When a free-standing (001) film of 6 cation layers cut from monoclinic (P21/c) ZrO2 (2×1 cell, bare, doped with 2 N for O and 1 O vacancy per 54 Å² cell, dopants in the middle layers) is calculated with one-shot HSE06 on r2SCAN+rVV10 orbitals and geometries (remark: not checked against measurements; the doped film is only metastable), the ΔE_sol (reactant NH3, product H2O) is 2.959 eV per N.

We ran r2SCAN on r2SCAN+rVV10 geometries on an unsupported (100) nanosheet comprising 6 cationic layers of orthorhombic Pca21-HfO2 (polar axis c, 1×2 cell, bare, doped with 1 N for O and 1 F for O per 51 Å² cell, dopants in the middle layers) (remark: not checked against measurements; the doped film is only metastable) and found that its energy of solution of N from HF and NH3, releasing H2O is 2.041 eV per N and its absolute difference in vacuum-level step between the doped and undoped films is 0.11 eV.

We ran one-shot HSE06 on r2SCAN+rVV10 orbitals and geometries on a free-standing (101) film of 6 cation layers cut from anatase (I41/amd) TiO2 (2×1 cell, bare, doped with 1 N for O and 1 F for O per 39 Å² cell, dopants in the outermost cation layer) (remark: not checked against measurements) and found that its energy of solution of N from HF and NH3, releasing H2O is 1.047 eV per N.

We ran one-shot HSE06 on r2SCAN+rVV10 orbitals and geometries on a free-standing (0001) film of 6 cation layers cut from hexagonal (P-3m1) La2O3 (indexed on a 3.9 × 3.9 × 6.1 Å cell, 2×2 cell, bare, doped with 2 N for O and 1 O vacancy per 53 Å² cell, dopants in the second cation layer) (remark: not checked against measurements) and found that its ΔE_sol (reactant NH3, product H2O) is 3.718 eV per N.

We ran r2SCAN on r2SCAN+rVV10 geometries on a free-standing (001) film of 6 cation layers cut from monoclinic (P21/c) Hf0.5Zr0.5O2 (Hf and Zr in alternate planes, 2×1 cell, bare, doped with 2 N for O and 1 O vacancy per 53 Å² cell, dopants in the middle layers) (remark: not checked against measurements; the doped film is only metastable) and found that its ΔE_sol (reactant NH3, product H2O) is 3.222 eV per N.